DFT results

Y2Ir3Si (R-3m, no. 166), (11-26) surface plane
functional: r2SCAN
γ_surf: 1.8 J m-2

Ag2HgSnTe4 (I-4), (213) surface
functional: r2SCAN
γ_surf: 0.3 J m-2

Ca2Au3Ga2 (Cmcm, no. 63), (010) surface plane
functional: r2SCAN
γ_surf: 0.9 J m-2

Mg3Se2S (Cc, no. 9), (33-1) surface plane
functional: r²SCAN+rVV10
γ_surf: 0.7 J m-2

Ta2PtBe2 (P4/mbm), (310) surface
functional: r2SCAN
γ_surf: 3.2 J m-2

osarsite (OsAsS) (P21/c, no. 14), (10-1) surface plane
functional: r²SCAN+rVV10
γ_surf: 2.0 J m-2

SrSnTeO6 (P312), (11-22) surface
functional: r2SCAN
γ_surf: 1.1 J m-2

ZnBeO2 (Pna21, no. 33), (320) surface plane
functional: r2SCAN
γ_surf: 1.3 J m-2

Y3Ni6Zn5 (Immm, no. 71), (011) surface plane, ISPIN = 1
functional: r2SCAN
γ_surf: 1.5 J m-2

BaSb2O6 (P-31m), (10-11) surface
functional: r²SCAN+rVV10
γ_surf: 1.0 J m-2

InPF6 (R-3, no. 148), (10-10) surface plane
functional: r²SCAN+rVV10
γ_surf: 0.2 J m-2

PbLa2S4 (I-42d, no. 122), (100) surface plane
functional: r²SCAN+rVV10
remark: may be polar
γ_surf: 0.9 J m-2

GdFe2Ge2 (I4/mmm, no. 139), (105) surface plane
functional: r2SCAN
γ_surf: 1.4 J m-2

NaCuTe (P4/nmm, no. 129), (112) surface plane
functional: r²SCAN+rVV10
γ_surf: 0.4 J m-2

Ta3Si2 (P4/mbm, no. 127), (221) surface plane
functional: r²SCAN+rVV10
γ_surf: 2.5 J m-2

MAB phase Mn2AlB2 (Cmmm), (010) surface
functional: r2SCAN
γ_surf: 1.9 J m-2

cubic Rb3Bi, (331) surface plane
functional: r²SCAN+rVV10
remark: perhaps lowered by a distortion
γ_surf: 0.3 J m-2

antiperovskite Sc3AlC, (110) surface plane
functional: r2SCAN
γ_surf: 1.9 J m-2

CsTe4 (P21/c, no. 14), (10-1) surface plane
functional: r2SCAN
γ_surf: 0.2 J m-2

tantalum pentoxide (Pmmn, no. 59), (100) surface plane
functional: r2SCAN
γ_surf: 0.9 J m-2

CaTi2O4 (Cmcm), (130) surface
functional: r2SCAN
γ_surf: 1.0 J m-2

CuInGeSe4 (I-4, no. 82), (101) surface plane
functional: r2SCAN
remark: may be polar
γ_surf: 0.5 J m-2

Co8N (Fm-3m, no. 225), (110) surface plane
functional: r2SCAN
γ_surf: 2.3 J m-2

spinel AgIn5S8, (110) surface plane
functional: r2SCAN
γ_surf: 0.5 J m-2